DFT results

Calculations on SrIF (No. 129) with rev-vdW-DF2 yield a density of 4.87 g/cm³ and an energy above competing phases of -52 meV/atom.
Calculations on Au3Cd (No. 139) with DFT-PBE yield a density of 15.75 g/cm³, an energy above competing phases of -36 meV/atom, a cohesive energy of 2.61 eV/atom and a states at Fermi level of 0.26 per eV per atom.
With DFT-r2SCAN, we obtain for HoNiBi (No. 129) (no spin) a density of 10.90 g/cm³ and a states at Fermi level of 0.234 per eV per atom.
Calculations on ordered Hg0.5Cd0.5O (No. 194) with r²SCAN+rVV10 yield a density of 8.88 g/cm³, an energy above competing phases of 9 meV/atom and a cohesive energy of 2.83 eV/atom.